DFT results

bare, unpassivated (111) Cu2O, C atom (bonded to 3 H and C) of intact adsorbed acetic acid, coverage 0.81 × 10¹⁴ cm⁻²; r2SCAN ΔSCF on r2SCAN+rVV10 geometries (remark: not checked against measurements; another termination may be more stable; the surface is metastable, as it has a lower form; includes a rearrangement of the slab; less sure, as electrons probably drifted into a level that the hole pulls down); ΔEB(C 1s) relative to C coordinated by 3 H and one C in AcOH gas: -0.44 eV; final-state contribution to the C 1s core-level shift relative to C bonded to 3 H and C in gas-phase AcOH: -1.33 eV
silanol-terminated SiO2 (α-cristobalite, (101) face) with 4.9 single ≡Si–OH sites per nm², C atom (in C12H15HfS; bonded to H, 2 C and Hf; one of 8 alike) of the adsorbed product of the step O-Hf(MeCp)2(OMe)* + H2S → O-Hf(MeCp)2(SH)* + MeOH (earlier: Hf(MeCp)2Me(OMe) binds at O-H and loses Me as CH4), coverage 0.61 × 10¹⁴ cm⁻²; r2SCAN ΔSCF on r2SCAN+rVV10 geometries (remark: not checked against measurements; the product may have lower forms); core-level C 1s binding-energy shift (relative to C bonded to H, 2 C and Hf in gaseous Hf(MeCp)2Me(OMe), a mean over 4 such atoms): 0.43 eV; initial-state part of the C 1s shift (relative to C bonded to H, 2 C and Hf in gaseous Hf(MeCp)2Me(OMe), a mean over 4 such atoms): 1.00 eV; final-state (screening) part of the C 1s shift (relative to C bonded to H, 2 C and Hf in gaseous Hf(MeCp)2Me(OMe), a mean over 4 such atoms): -0.57 eV
bare Ge(100), with buckled dimers (p(2×2)), C atom (in C8H13Pt; bonded to 3 C and Pt) of reacted Pt(MeCp)Me3 (split into C8H13Pt (on Ge) and CH3 (on Ge)), coverage 0.78 per nm²; HSE06 ΔSCF on r2SCAN+rVV10 geometries (remark: not checked against measurements; other products may be lower); core-level C 1s binding-energy shift (relative to C bonded to 3 C and Pt in gaseous Pt(MeCp)Me3): -0.75 eV
bare, unpassivated (10-10) GaN, C atom (bonded to O and 2 C, and to N of the surface) of intact adsorbed acetylacetone (enol), coverage 1.01 × 10¹⁴ cm⁻²; HSE06 ΔSCF on r2SCAN+rVV10 geometries (remark: not checked against measurements; at best metastable, as a reacted form is lower); EB(C 1s) − EB(C 1s of Hacac gas, site bonded to O and 2 C with heavy atoms at 1.31, 1.38 and 1.49 Å): -0.70 eV